Simulation summary

With r2SCAN, we obtain for monoclinic intermetallic Ba2Ag7Ga2 (C2/m, no. 12) an energy of formation of -0.17 eV/atom.

Calculations on triclinic C28H34N8O8S2 (P-1, no. 2) with r²SCAN+rVV10 yield a nearest neighbours (O–S) of 1.47 Å.

With r2SCAN, we obtain for tetragonal intermetallic Sr2In4Ga3Al (P-4m2, no. 115) an electrons per atom (filled shells, In 5s) of 1.1, a band centre from the Fermi level (filled shells, In 5s) of -6.13 eV, an electrons per atom (filled shells, In 5p) of 2.2, a band centre from the Fermi level (filled shells, In 5p) of -3.38 eV, an electrons per atom (filled shells, Ga 4s) of 1.1 and a band centre from the Fermi level (filled shells, Ga 4s) of -6.59 eV.

With r²SCAN shifted to the HSE06 gap, we obtain for baddeleyite-type NbON (P21/c) an onset of direct absorption at 1 per μm of 3.03 eV, a calculated onset above band gap of 0.27 eV, an onset of direct absorption at 10 per μm of 3.26 eV, a direct absorption at 589 nm of 0.00 per μm and an efficiency of an ideal solar cell 0.5 μm thick by direct absorption of 4.4 %.

Calculations on monoclinic silver bismuth sulfide (Ag3Bi4S8) (C2/m, no. 12) with r2SCAN yield an absorption of a small sphere in water (400 to 700 nm) of 10 μm²/μm³ and an absorption of a small sphere in water (700 to 1350 nm) of 3.8 μm²/μm³.

With r2SCAN, we obtain for tetragonal intermetallic Sc2Pt2Au (P4/mbm, no. 127) an absorption of a small sphere in water (400 to 700 nm) of 18 μm²/μm³ and an absorption of a small sphere in water (700 to 1350 nm) of 5.9 μm²/μm³.

With r2SCAN, we obtain for rhombohedral intermetallic Hf3Fe8Al (R3m, no. 160) a mean Bader basin volume (Hf) of 14.1 Å³, a mean Bader basin volume (Fe) of 14.2 Å³ and a mean Bader basin volume (Al) of 12.2 Å³.

With r²SCAN+rVV10, we obtain for Y2SnP (R-3m) a plasma frequency of 3.68 eV, a rms Fermi velocity of 6.57 ×10⁵ m/s, a resistivity times mean free path of 24.5 ×10⁻¹⁶ Ω m², a lowest plasma frequency of 2.31 eV, a highest plasma frequency of 4.19 eV and a resistivity times mean free path along best axis of 19.7 ×10⁻¹⁶ Ω m².

With r2SCAN, we obtain for tetragonal intermetallic NbNiRhCu (I-4m2, no. 119) a mean Bader basin volume (Nb) of 12.6 Å³, a mean Bader basin volume (Ni) of 12.3 Å³, a mean Bader basin volume (Rh) of 16.5 Å³ and a mean Bader basin volume (Cu) of 11.8 Å³.

Calculations on LaYCuSi3 (Fmmm) with r2SCAN yield a reflectance (450 nm) of 44 %, a reflectance (550 nm) of 48 %, a reflectance (633 nm) of 51 % and a reflectance (650 nm) of 51 %.

Calculations on tetragonal B2CCo2NY2 (P4mm, no. 99) with r2SCAN yield a largest spin moment within a sphere of 0.69 μB.

With r2SCAN, we obtain for orthorhombic calcium scandium germanide (CaScGe2) (Amm2, no. 38) a bulk modulus of 69 GPa.

With r2SCAN, we obtain for tetragonal zirconium zinc antimonide (Zr5Zn2Sb) (I4/mcm, no. 140) a volume of 21.0 Å³/atom.

Calculations on Th3P4-type Nd3S4 with r2SCAN yield a unscreened plasma energy of free electrons of 2.52 eV, a lowest plasmon of 0.91 eV, a width of clear window above plasmon of 0.00 eV, a sunlight absorbed by an opaque piece of 71 %, a daylight through a 10 nm film of 76 % and a mean interband ε2 from 800 to 2500 nm of 5.6.

With r2SCAN, we obtain for monoclinic intermetallic SrInGa (C2/m, no. 12) a mean interband ε2 from 800 to 2500 nm of 28.

Calculations on Ba3SrCo4O12 (Pmm2) with r²SCAN+U yield a volume of 12.9 Å³/atom.